formula & symmetry & functional & result \\
\hline
Fr2S4TiZn & Fddd & r2SCAN+rVV10 & nearest neighbours (Ti–S) 2.26 Å; nearest neighbours (Zn–S) 2.34 Å; nearest neighbours (Fr–S) 3.63 Å \\
Ni5PtZn2 & Cmmm & r²SCAN & mean interband ε2 from 800 to 2500 nm 47 \\
NdDy$_3$S$_6$ & P2$_1$/m & r²SCAN & hole mass (at 3° from [10−1]) 0.35 m_e; hole mass (along b) 1.4 m_e; hole mass (at 4° from [101]) 2.0 m_e \\
C$_8$H$_5$CuN$_2$O$_2$ & P2$_1$/c & r2SCAN+rVV10 & energy above hull 239 meV/atom; cohesive energy 5.33 eV/atom; density 2.23 g/cm³ \\
CdBrCl$_2$ & P$\bar{1}$ & r2SCAN+rVV10 & energy above hull 49 meV/atom; cohesive energy 2.38 eV/atom; density 3.77 g/cm³ \\
Rb$_3$Zn$_2$MnF$_9$ & P$\bar{3}$m1 & r2SCAN+U & electrons per atom (filled shells, F 2p) 5.8; band centre from the valence band top (filled shells, F 2p) -3.88 eV \\
In2S & P31m & r2SCAN+rVV10 & plasma frequency 1.35 eV; rms Fermi velocity 3.81 ×10⁵ m/s; resistivity times mean free path 110 ×10⁻¹⁶ Ω m²; lowest plasma frequency 1.11 eV; highest plasma frequency 1.45 eV; resistivity times mean free path along best axis 97.9 ×10⁻¹⁶ Ω m² \\
Ru$_5$RhGa$_6$ & Immm & r²SCAN & volume 13.5 Å³/atom \\